First-principles data

Crystal & Space group & System & Theory & Remark & Result \\
\hline
bare Ir(111) & - & C atom (in CH3Zn; bonded to 3 H and Zn) of reacted ZnMe2 (split into CH3Zn (on Ir) and CH3 (on Ir)), coverage 0.98 per nm² & RPBE ΔSCF on r2SCAN+rVV10 geometries & its lab check passed, but had no case like this; other products may be lower; a charge-transfer final state, so the main line may lie higher & core-level C 1s binding energy (from the Fermi level, calibrated to one measured line) 282.75 eV \\
gas-phase reaction AsH2(SMe) → AsH + MeSH & - & - & CCSD(T)//PBE0-D3(BJ) & not checked against measurements; the products need a change of spin & activation enthalpy at 298 K (one step) 179.4 kJ/mol \\
reaction CFClBrI(g) + e⁻ → CClBrI⁺(g) + F(g) + 2e⁻ & - & - & ωB97M-V//ωB97X-D3(BJ) & - & thermochemical threshold energy at 0 K 12.17 eV \\
I in place of one Si atom in the top plane of the Si-terminated NiSi2(111) surface & - & I relaxes off the site & r2SCAN+rVV10 on rescaled rev-vdW-DF2 geometries & the same calculation in rev-vdW-DF2 missed its lab check on pure metals & substitution energy (I taken from gaseous HI minus ½ H2, Si returned to solid Si) -0.41 eV; segregation energy (from the like site 4.6 Å deep, negative if this site is favored) -5.16 eV \\
transition state of the gas-phase protolysis Ni(CH2CHCH2)Cp + HCl → NiCpCl + CH3CHCH2 & - & along the triplet reaction coordinate & ωB97X-D3(BJ) & - & Ni-C distance (breaking bond) 1.97 Å; Ni-C Mayer bond order (breaking bond) 1.09; H-Cl distance (breaking bond) 1.30 Å; H-Cl Mayer bond order (breaking bond) 0.90; Ni-Cl distance (forming bond) 3.53 Å; Ni-Cl Mayer bond order (forming bond) 0.05 \\
amorphous indium-zinc oxide (1:2 In:Zn) & - & Zn atom (bonded to 4 O; 3.60 Å from the defect) at an O vacancy holding two H (charge 0; as two H on metals; the missing O was bonded to 4 In; nearest metals In at 2.3 Å, In at 2.6 Å, In at 2.6 Å, In at 2.8 Å and Zn at 3.0 Å) & HSE06 on r2SCAN geometries & such values missed their lab check; a learned potential made the glass & quadrupole coupling C_Q of ⁶⁷Zn 33.8 MHz \\
pristine C54 TiSi2(001) & - & surface Ti atom (bonded to 8 Si, and to S of the adsorbate; level with the adsorbate-free surface's top heavy atom) beside intact adsorbed EtSH, surface coverage 0.64 nm⁻² & r2SCAN on r2SCAN+rVV10 geometries & the thin slab distorts; the surface is metastable, as it has a lower form & Bader charge of Ti (ground state) 1.27 e; Bader charge of Ti (with the core hole, counting its charge) 0.87 e \\
amorphous In-Ga-Zn oxide (In:Ga:Zn = 1:3:6) & - & O atom (bonded to 1 Ga and 3 Zn; 3.69 Å from the defect) at an O vacancy holding one H (charge -1; as H on metal; the missing O was bonded to 2 Ga and 1 Zn; nearest metals Ga at 1.8 Å, Zn at 2.0 Å, Ga at 2.4 Å, Zn at 2.5 Å and Zn at 3.1 Å) & r²SCAN & not checked against measurements; a learned potential made the glass; it may ionize in a larger cell; metals trap two of the electrons, and in HSE06 such forms are almost never as stable as charge +1; without the cell's charged background, about 0.2 eV higher per unit of positive charge; with the core hole its sign may differ & initial-state O 1s binding-energy shift (relative to its element's mean in the defect-free film) 0.27 eV; initial-state O 1s binding-energy shift (relative to the same atom without the defect) 0.07 eV \\
Ti(OiPr)4 adsorbed on a free monolayer of MoS2, with one top S in 16 missing & - & undissociated, 0.72 molecules/nm² & r2SCAN+rVV10 & - & deformation energy of the surface 0.00 eV; deformation energy of the adsorbate 0.04 eV; interaction energy of the deformed adsorbate and surface -1.09 eV; nonlocal dispersion term of the adsorption energy -0.83 eV \\
O vacancy near the amorphous SiO2/amorphous InGaZnO4 interface (model 2) & - & 4.4 Å from interface 1 in a-SiO2, coordinated by 2 Si & HSE & one site in one model; this method missed its lab check & isotropic Si-29 hyperfine coupling of the atom with the most spin (charge state +1) -1522.9 MHz \\
bixbyite In2O3 & - & C_O–Al_In pair, In site (6 × O, 2.13–2.23 Å), q = +2 & r²SCAN & such values missed their lab check & initial-state O 1s binding-energy shift from the perfect crystal (one atom 2.1 Å from the defect's centre, the lower in value of 2 sorts there) 1.30 eV; initial-state O 1s binding-energy shift from the perfect crystal (one atom 2.1 Å from the defect's centre, the higher in value of 2 sorts there) 1.38 eV; initial-state O 1s binding-energy shift from the perfect crystal (one atom 2.2 Å from the defect's centre) 2.59 eV; initial-state O 1s binding-energy shift from the perfect crystal (one atom 2.3 Å from the defect's centre) 2.56 eV; initial-state O 1s binding-energy shift from the perfect crystal (one atom 2.8 Å from the defect's centre) 0.92 eV; initial-state O 1s binding-energy shift from the perfect crystal (one atom 3.5 Å from the defect's centre, the lower in value of 2 sorts there) 0.74 eV \\
gas-phase ion-pair dissociation e⁻ + GeBr2I2 → GeBrI2⁺ + Br⁻ + e⁻ & - & - & CCSD(T)//ωB97X-D3(BJ) & not checked against measurements & thermochemical threshold energy at 0 K 7.40 eV \\
C_B–H_ad complex in free-standing monolayer h-BN & - & - & HSE & the same atoms are lower as another defect; such values missed their lab check & transition level above valence band (+2/0) -0.50 eV; transition level relative to the vacuum level (+2/0) -7.07 eV \\
H at the Σ3 (111)[1-10] symmetric tilt grain boundary (coherent twin) in fcc Cu & - & interstitial, 1.51 solute atoms per nm² & PBEsol + Landauer transport & the same calculation in r2SCAN missed its lab check on pure metals' clean boundaries; the solute hardly binds there; the solute's site lies off the boundary plane; may not be converged & specific resistance added to the clean boundary's 0.0245 fΩ m²; specific resistance 0.0511 fΩ m²; mean electron reflection probability 5.39 %; Landauer conductance per area 1.054 ×10¹⁵ S/m² \\
pristine Ag(111) & - & ordered monolayer of the thiol C18H38S (R-SH → RS* + ½ H2, R = octadecyl), molecular coverage 3.97 nm⁻², 2 per periodic cell & rev-vdW-DF2 & without the metal adatoms that real thiolates bind & number of gauche bonds in the tails 0 per cell; mean number of bonds to the surface 2.5 per molecule; mean bond length from the molecule's S to the surface's Ag 2.58 Å \\
Re2N & P63/mmc & r2SCAN-relaxed structure & PBEsol + Boltzmann transport with a constant mean free path & not checked against measurements & transverse orbital magnetoresistance Δρ/ρ (averaged over three axes, with field times mean free path at 100 T nm) 1.2 %; transverse orbital magnetoresistance Δρ/ρ (averaged over three axes, with field times mean free path at 1000 T nm) 27 %; longitudinal orbital magnetoresistance Δρ/ρ (averaged over three axes, with field times mean free path at 100 T nm) 0.27 %; longitudinal orbital magnetoresistance Δρ/ρ (averaged over three axes, with field times mean free path at 1000 T nm) 3.8 % \\